DFT results

[HSE06] YInSTe (space group R3m): computed band gap = 1.48 eV